First-principles data

Formula, Functional, Remark, hop frequency per pathway in the easiest direction at 25 °C [s⁻¹], hop frequency per pathway in the easiest direction at 100 °C [s⁻¹], hop frequency per pathway in the easiest direction at 250 °C [s⁻¹], hop frequency per pathway in the easiest direction at 400 °C [s⁻¹]
single Pt adatom on monolayer h-BN under 1.5% of biaxial tension, transition-state theory on rev-vdW-DF2 with r²SCAN+rVV10's prefactor, the same calculation in r2SCAN+rVV10 missed its lab check on barriers, 0.46, 150, 120000, 4.6e+06